Calculated properties

According to rev-vdW-DF2, HCOOH adsorbed on Ru(10$\bar{1}$5) precovered with 1.2 dmbd per nm² (1.69 nm² cell, dmbd: 2,3-dimethylbutadiene) (remark: this method missed its lab check on clean surfaces; an adsorbed state may be short-lived) has an adsorption energy (negative if bound) of -1.33 eV. At the r²SCAN+rVV10//rev-vdW-DF2 level, CH$_3$CH$_2$I adsorbed on Rh(111) precovered with 1.3 hfac per nm² (1.57 nm² cell, hfac: hexafluoroacetylacetonate) (remark: the same calculation in rev-vdW-DF2 missed its lab check on clean surfaces; the slab's lower magnetic state isn't used) shows an adsorption energy (negative if bound) of -1.82 eV. At the RPBE//rev-vdW-DF2 level, CH3OH adsorbed on Ir(111) precovered with 1.9 (MeCp) per nm² (1.61 nm² cell) (remark: the same calculation in rev-vdW-DF2 missed its lab check on clean surfaces) shows an adsorption energy (negative if bound) of -0.02 eV. According to HSE06-D3//r²SCAN+rVV10, SiMe3(NHSiMe3) adsorbed on bare bixbyite Y2O3(111) (molecular adsorption, coverage 0.52 nm⁻²) (remark: not checked against measurements) has an adsorption energy (negative if bound) of -1.88 eV. According to rev-vdW-DF2, SiH$_3$Cl adsorbed on the Si-terminated (111) face of CoSi$_2$ after preadsorption of 3.6 CO species per nm² (cell cross-section 1.12 nm^2) (remark: this method missed its lab check on clean surfaces) has an adsorption energy (negative if bound) of -0.39 eV and a change in adsorption energy from the clean surface (positive if weaker) of -0.10 eV. At the ωB97M-V//r²SCAN+rVV10 level, EtSH adsorbed on bare zinc-blende ZnS(110) (molecular adsorption, coverage 0.82 nm⁻²) (remark: the same calculation in r2SCAN+rVV10 missed its lab check) shows an adsorption energy (negative if bound) of -1.03 eV. At the r²SCAN+rVV10 level, N2H4 adsorbed on bare GaN(10-10) (coverage 1.01 per nm², intact) (remark: not checked against measurements) shows an adsorption energy (negative if bound) of -2.15 eV. At the optB88-vdW//rev-vdW-DF2 level, SiH$_3$N(CH$_3$)$_2$ on Co/Si-terminated CoSi(100) with 3.4 preadsorbed CH$_2$CHCH$_2$ per nm² (cell cross-section 1.17 nm^2) (remark: the same calculation in rev-vdW-DF2 missed its lab check on clean surfaces; an adsorbed state may be short-lived; it may split as it lands) shows an adsorption energy (negative if bound) of -0.81 eV and a change in adsorption energy from the clean surface (positive if weaker) of 1.16 eV. At the r²SCAN+rVV10//rev-vdW-DF2 level, (CH3)2NNH2 adsorbed on the Co (0001) facet (remark: the same calculation in rev-vdW-DF2 missed its lab check) shows an adsorption energy (negative if bound) of -1.51 eV and a formation energy (against CH4(g), NH3(g) and H2(g)) of 2.24 eV. According to rev-vdW-DF2, CH$_3$CH$_2$CH$_2$N(CH$_3$)CH$_3$ adsorbate on Al/Cu-terminated θ-phase CuAl$_2$(101) (remark: this method missed its lab check) has an adsorption energy (negative if bound) of -1.18 eV and a formation energy (against CH4(g), NH3(g) and H2(g)) of 2.66 eV. According to RPBE//rev-vdW-DF2, Al(CH3CH(CH2)CH3)3 adsorbed on Al-terminated Ni2Al3(10-11) (remark: the same calculation in rev-vdW-DF2 missed its lab check; some starts fell apart, so it may be short-lived) has an adsorption energy (negative if bound) of 0.30 eV and a formation energy (against Al(s), CH4(g) and H2(g)) of 9.95 eV. According to r²SCAN+rVV10//rev-vdW-DF2, SiH$_3$Cl adsorbed on Ni/Si-terminated NiSi(111) precovered with 0.6 iPr-dad per nm² (1.54 nm² cell, iPr-dad: 1,4-diisopropyl-1,4-diazabutadiene) (remark: the same calculation in rev-vdW-DF2 missed its lab check on clean surfaces; an adsorbed state may be short-lived) has an adsorption energy (negative if bound) of -0.38 eV. According to RPBE//rev-vdW-DF2, Ni(acac)2 adsorbed on Al/Ni-terminated NiAl(110) precovered with 1.8 CH3CH(CH2)CH3 per nm² (1.64 nm² cell, acac: acetylacetonate) (remark: the same calculation in rev-vdW-DF2 missed its lab check on clean surfaces) has an adsorption energy (negative if bound) of 0.43 eV and a change in adsorption energy from the clean surface (positive if weaker) of 0.37 eV. At the rev-vdW-DF2//r²SCAN+rVV10 level, MoO2Cl2 adsorbed on GaAs(100)-(2×2), ending in As-S pairs (coverage 0.78 per nm², intact) (remark: not checked against measurements) shows an adsorption energy (negative if bound) of -0.66 eV. At the RPBE-D3//r²SCAN+rVV10 level, acetylacetone (enol) adsorbed on fluorinated rutile GeO2(110), with 5.6 terminal F and 5.6 bridging F per nm² (molecular adsorption, coverage 0.93 nm⁻²) (remark: not checked against measurements; the gap nearly closes, so it's sensitive to the cell and method; depends on the slab's thickness) shows an adsorption energy (negative if bound) of -0.55 eV. According to rev-vdW-DF2, CH$_3$ adsorbed on Mo(321) with an Cl precoverage of 7.2 nm⁻² (cell cross-section 1.11 nm^2) (remark: this method missed its lab check on clean surfaces) has an adsorption energy (negative if bound) of -2.36 eV and a change in adsorption energy from the clean surface (positive if weaker) of 0.45 eV. At the RPBE//rev-vdW-DF2 level, CH$_2$CNH on Pt(111) (remark: the same calculation in rev-vdW-DF2 missed its lab check) shows an adsorption energy (negative if bound) of -0.91 eV and a formation energy (against CH4(g), NH3(g) and H2(g)) of 3.52 eV. According to optB88-vdW//rev-vdW-DF2, SiH$_4$ on the Si-terminated TiSi$_2$(111) slab (Strukturbericht C54, initial I adatom density 5.9 per nm²) (cell cross-section 1.36 nm^2) (remark: the same calculation in rev-vdW-DF2 missed its lab check on clean surfaces; the layer has a lower arrangement that the search missed) has an adsorption energy (negative if bound) of -0.35 eV. According to optB88-vdW//rev-vdW-DF2, HCl on Si-terminated tetragonal WSi$_2$(112) with 7.2 preadsorbed N atoms per nm² (cell cross-section 1.24 nm^2) (remark: the same calculation in rev-vdW-DF2 missed its lab check on clean surfaces; the surface itself rearranges; an adsorbed state may be short-lived) has an adsorption energy (negative if bound) of -0.34 eV and a change in adsorption energy from the clean surface (positive if weaker) of -0.04 eV. At the rev-vdW-DF2 level, RuCl2(CO)3 adsorbed on Al-terminated RuAl(100) precovered with 3.7 Cl per nm² (1.07 nm² cell) (remark: this method missed its lab check on clean surfaces; the search may have missed a lower arrangement of the layer) shows an adsorption energy (negative if bound) of -4.10 eV. At the r²SCAN+rVV10 in VASP level, AsH$_3$/β-Si$_3$N$_4$(0001) (clean surface) (molecular adsorption, coverage 0.67 nm⁻²) (remark: not checked against measurements; the surface is metastable, as it has a lower form; at best metastable, as a reacted form is lower in r2SCAN+rVV10) shows an adsorption energy (negative if bound) of -1.58 eV. At the ωB97M-V//r²SCAN+rVV10 level, 2,4-pentanedione (enol form) adsorbed on the bare (110) surface of InAs (molecular adsorption, coverage 0.64 nm⁻²) (remark: the same calculation in r2SCAN+rVV10 missed its lab check) shows an adsorption energy (negative if bound) of -1.14 eV. At the RPBE//rev-vdW-DF2 level, CO adsorbate on the Si-terminated (011) surface of IrSi (axis setting b < a < c) precovered with 2.5 Cl atoms per nm² (cell cross-section 1.57 nm^2) (remark: the same calculation in rev-vdW-DF2 missed its lab check on clean surfaces) shows an adsorption energy (negative if bound) of -1.03 eV and a change in adsorption energy from the clean surface (positive if weaker) of 0.05 eV. At the rev-vdW-DF2 level, NiCl$_2$* on I-precovered Ni-terminated δ-Ni$_2$Si(100) (cell axes ordered b < a < c, 5.7 I per nm²) (cell cross-section 1.05 nm^2) (remark: this method missed its lab check on clean surfaces; it may split as it lands) shows an adsorption energy (negative if bound) of -3.68 eV and a change in adsorption energy from the clean surface (positive if weaker) of 0.21 eV.